Within mBEEF, CuAl5(110) surface [Pmmm, orthorhombic] (11.2 Å film) is found to have a workfunction of 4.24 eV.
The (101) surface of TbTi2Ga4 [I4/mmm] (8.4 Å film) was studied in PBEsol, where its workfunction equals 4.42 eV.
Within HSE06, PtPd2Cu(001) surface [Cmcm, orthorhombic] (7.6 Å film) is found to have a workfunction of 5.26 eV.
A film with its surfaces parallel to the (10-10) planes of Ti6Bi2P (about 12 Å thick (on the ordered crystal's own axes), with Zr for the outermost Ti) was studied in PBEsol, where its workfunction equals 3.84 eV.
Within r2SCAN+rVV10, the (0001) surface of Co2Ga2Sn [P-3m1] (4.9 Å film) is found to have a workfunction of 4.98 eV.
A film with its surfaces parallel to the (110) planes of ZrTiCu (about 9 Å thick) was studied in r²SCAN, where its workfunction equals 3.91 eV.
Within PBEsol, Ti2MoC3(001) surface [Pnma, orthorhombic] (9.1 Å film) is found to have a workfunction of 4.24 eV.
Ca2Bi3(110) surface [C2/m, monoclinic] (12.0 Å film) was studied in HSE06, where its workfunction equals 3.84 eV.
The (110) surface of NbIrCuAl [F-43m] (8.7 Å film) was studied in LDA, where its workfunction equals 4.50 eV.
Within r2SCAN+D3(BJ), Cl substituting for S in a sheet of Mg2Ga2S2Se3 (25% Cl) (remark: doubtful: the k-mesh, or the interpolation on it, may be too coarse) is found to have a workfunction of 4.13 eV.
The (110) surface of Fe5Pt3Pd2 [P4/mmm] (7.6 Å film) was studied in HSE06, where its workfunction equals 4.62 eV.
Within r2SCAN+D3(BJ), a two-dimensional (2D) nanosheet of Bi3Te4 [R-3m, rhombohedral] (2 layers) is found to have a workfunction of 4.37 eV.
Within r²SCAN, Y2Pt(001) surface [Pnma, orthorhombic] (4.4 Å film) is found to have a workfunction of 2.56 eV.
In2GaAs2Sb(10-10) surface [P-3m1, trigonal] (13.6 Å film) was studied in HSE06, where its workfunction equals 4.58 eV.
In experiments on Rh (fcc, Fm-3m), the work function is 4.8 eV (photoelectric). Within PBEsol, fcc Rh(001) surface (13.2 Å film) is found to have a workfunction of 5.17 eV.
Within r²SCAN, Mg2NiAg(110) surface [P4/mmm, tetragonal] (19.5 Å film) is found to have a workfunction of 4.02 eV.
A (100) film of Mn2AlSi (about 8 Å thick (on the ordered crystal's own axes), with Ga for the outermost Al) was studied in r²SCAN, where its workfunction equals 4.51 eV.
A two-dimensional (2D) nanosheet of MnAsS4 [C2/m, monoclinic] (2 layers) was studied in HSEsol, where its workfunction equals 5.74 eV.
The (100) surface of Zr2AgAl2 [P4/mbm] (9.9 Å film) was studied in r2SCAN+SOC, where its workfunction equals 3.79 eV.
Within rev-vdW-DF2, LaPd2Ga(10-10) surface [R-3m, rhombohedral] (7.6 Å film) is found to have a workfunction of 3.41 eV.
TaMo2Si6(100) surface [C2/m, monoclinic] (11.8 Å film) was studied in r²SCAN, where its workfunction equals 4.90 eV.
Within SG4, Hf2VCN2(11-20) surface [P3m1, trigonal] (9.4 Å film) is found to have a workfunction of 3.16 eV.
MnPt3(0001) surface [P63/mmc, hexagonal] (6.7 Å film) was studied in r²SCAN, where its workfunction equals 5.17 eV.
Zr4CuGa(101) surface [P4/mcc, tetragonal] (8.1 Å film) was studied in r2SCAN+rVV10, where its workfunction equals 3.61 eV.